Calculated properties

trigonal HfTa3V8 (P3m1) by PET-MAD-S 1.6 (machine-learned potential) → elastic stiffness constant C44 62.72 GPa, Poisson's ratio ν_H in the Hill approximation 0.330
SrCa3Cu4 (P3m1) by SevenNet-l3i5 (machine-learned potential) → elastic stiffness constant C44 7.70 GPa, Poisson's ratio ν_H in the Hill approximation 0.322, longitudinal wave velocity of the polycrystalline aggregate 3.313 km/s, v_t (polycrystal) 1.697 km/s, Debye temperature from elastic constants 185.6 K
tetragonal Mg2ScZn (P4mm) by MACE-MPA-0 (machine-learned potential) → elastic stiffness constant C44 44.56 GPa, Poisson's ratio ν_H in the Hill approximation 0.265, longitudinal wave velocity of the polycrystalline aggregate 4.979 km/s, v_t (polycrystal) 2.817 km/s, Debye temperature from elastic constants 340.9 K
tetragonal Sc2RuZn2 (I4/mmm) by GGA-PBEsol → elastic stiffness constant C44 65.56 GPa, Poisson's ratio ν_H in the Hill approximation 0.272, longitudinal wave velocity of the polycrystalline aggregate 5.291 km/s, v_t (polycrystal) 2.961 km/s, Debye temperature from elastic constants 385.2 K
tetragonal Li2TlAsS4 (I-42m) by PET-MAD-S 1.6 (machine-learned potential) → elastic stiffness constant C44 11.90 GPa, Poisson's ratio ν_H in the Hill approximation 0.305, longitudinal wave velocity of the polycrystalline aggregate 3.584 km/s, v_t (polycrystal) 1.899 km/s, Debye temperature from elastic constants 223.1 K
HfIr8 (I4/mmm) by SevenNet-l3i5 (machine-learned potential) → elastic stiffness constant C44 157.9 GPa, Poisson's ratio ν_H in the Hill approximation 0.338, longitudinal wave velocity of the polycrystalline aggregate 4.627 km/s, v_t (polycrystal) 2.292 km/s, Debye temperature from elastic constants 310.6 K
tetragonal MgSc2Se4 (magnesium scandium selenide) (P-42m) by r²SCAN → elastic stiffness constant C44 15.44 GPa, Poisson's ratio ν_H in the Hill approximation 0.334, longitudinal wave velocity of the polycrystalline aggregate 3.560 km/s, v_t (polycrystal) 1.777 km/s, Debye temperature from elastic constants 192.4 K
tetragonal HgZn2Te3 (I-4m2) by PET-MAD-S 1.6 (machine-learned potential) → elastic stiffness constant C44 27.74 GPa, Poisson's ratio ν_H in the Hill approximation 0.304, longitudinal wave velocity of the polycrystalline aggregate 3.334 km/s, v_t (polycrystal) 1.770 km/s, Debye temperature from elastic constants 188.1 K
trigonal Rb2LiMnH6 (P-3m1) by MACE-MPA-0 (machine-learned potential) → elastic stiffness constant C44 6.56 GPa, Poisson's ratio ν_H in the Hill approximation 0.249, longitudinal wave velocity of the polycrystalline aggregate 3.776 km/s, v_t (polycrystal) 2.184 km/s, Debye temperature from elastic constants 298.7 K
trigonal LaMnSbO6 (P312) by GGA-PBEsol → elastic stiffness constant C44 58.82 GPa, highest spin magnetic moment among all atomic sites 2.511 Bohr magnetons, Poisson's ratio ν_H in the Hill approximation 0.329, longitudinal wave velocity of the polycrystalline aggregate 6.218 km/s, v_t (polycrystal) 3.142 km/s, Debye temperature from elastic constants 445.3 K
trigonal SrVZnF6 (P312) by GGA-PBEsol → elastic stiffness constant C44 33.56 GPa, highest spin magnetic moment among all atomic sites 2.353 Bohr magnetons, Poisson's ratio ν_H in the Hill approximation 0.362, longitudinal wave velocity of the polycrystalline aggregate 4.963 km/s, v_t (polycrystal) 2.311 km/s, Debye temperature from elastic constants 319.0 K
tetragonal Y2PdGa (P4/mmm) by PET-OMat-S (machine-learned potential) → elastic stiffness constant C44 37.21 GPa, Poisson's ratio ν_H in the Hill approximation 0.307, longitudinal wave velocity of the polycrystalline aggregate 4.247 km/s, v_t (polycrystal) 2.243 km/s, Debye temperature from elastic constants 264.9 K
rhombohedral CaZnSbH (R-3m) by MACE-MPA-0 (machine-learned potential) → elastic stiffness constant C44 33.60 GPa, Poisson's ratio ν_H in the Hill approximation 0.213, longitudinal wave velocity of the polycrystalline aggregate 4.301 km/s, v_t (polycrystal) 2.596 km/s, Debye temperature from elastic constants 310.2 K
Ta4Co5 (I4/mmm) by EAM (force field) → elastic stiffness constant C44 120.9 GPa, Poisson's ratio ν_H in the Hill approximation 0.351, longitudinal wave velocity of the polycrystalline aggregate 4.625 km/s, v_t (polycrystal) 2.216 km/s, Debye temperature from elastic constants 312.0 K
tetragonal Cs2MoOBr5 (I4mm) by PET-OMat-S+D3(BJ) (machine-learned potential) → elastic stiffness constant C44 7.10 GPa, Poisson's ratio ν_H in the Hill approximation 0.275, longitudinal wave velocity of the polycrystalline aggregate 2.047 km/s, v_t (polycrystal) 1.141 km/s, Debye temperature from elastic constants 116.6 K
trigonal MgCdZnSe3 (P3m1) by PET-OMAD-S (machine-learned potential) → elastic stiffness constant C44 13.92 GPa, Poisson's ratio ν_H in the Hill approximation 0.354, longitudinal wave velocity of the polycrystalline aggregate 3.957 km/s, v_t (polycrystal) 1.880 km/s, Debye temperature from elastic constants 213.9 K
tetragonal CuIn2AsS2 (I-4m2) by MACE-MPA-0+D3(BJ) (machine-learned potential) → elastic stiffness constant C44 30.61 GPa, Poisson's ratio ν_H in the Hill approximation 0.354, longitudinal wave velocity of the polycrystalline aggregate 4.303 km/s, v_t (polycrystal) 2.045 km/s, Debye temperature from elastic constants 238.9 K
tetragonal MgCdZn2S4 (I-42m) by PET-OMAD-S (machine-learned potential) → elastic stiffness constant C44 32.14 GPa, maximum zone-centre phonon frequency ω_max of the modelled cell 368.6 cm^-1, Poisson's ratio ν_H in the Hill approximation 0.340, longitudinal wave velocity of the polycrystalline aggregate 5.035 km/s, v_t (polycrystal) 2.478 km/s, Debye temperature from elastic constants 298.8 K
tetragonal MnCo5Ga2 (I4/mmm) by PET-OMat-S (machine-learned potential) → elastic stiffness constant C44 114.5 GPa, Poisson's ratio ν_H in the Hill approximation 0.303, longitudinal wave velocity of the polycrystalline aggregate 5.460 km/s, v_t (polycrystal) 2.904 km/s, Debye temperature from elastic constants 425.0 K
rhombohedral PtPdNi2 (R-3m) by EAM (force field) → elastic stiffness constant C44 50.38 GPa, Poisson's ratio ν_H in the Hill approximation 0.358, longitudinal wave velocity of the polycrystalline aggregate 4.325 km/s, v_t (polycrystal) 2.037 km/s, Debye temperature from elastic constants 291.1 K
trigonal YZr3Al8 (P3m1) by MACE-MPA-0 (machine-learned potential) → elastic stiffness constant C44 70.79 GPa, Poisson's ratio ν_H in the Hill approximation 0.237
trigonal NiRhF6 (P312) by MACE-MPA-0 (machine-learned potential) → elastic stiffness constant C44 46.44 GPa, Poisson's ratio ν_H in the Hill approximation 0.208, longitudinal wave velocity of the polycrystalline aggregate 4.639 km/s, v_t (polycrystal) 2.818 km/s, Debye temperature from elastic constants 404.4 K
trigonal Y4CuAg3Se8 (P3m1) by MACE-MPA-0 (machine-learned potential) → elastic stiffness constant C44 9.71 GPa, maximum zone-centre phonon frequency ω_max of the modelled cell 206.2 cm^-1, E_mix (ref. YCuSe2 and YAgSe2, both P3m1) 7.692 meV/atom, Poisson's ratio ν_H in the Hill approximation 0.361, longitudinal wave velocity of the polycrystalline aggregate 3.701 km/s, v_t (polycrystal) 1.726 km/s
trigonal SrHfB2C2 (P-3m1) by PET-MAD-S 1.6 (machine-learned potential) → elastic stiffness constant C44 158.9 GPa, Poisson's ratio ν_H in the Hill approximation 0.163, longitudinal wave velocity of the polycrystalline aggregate 7.138 km/s, v_t (polycrystal) 4.528 km/s, Debye temperature from elastic constants 679.2 K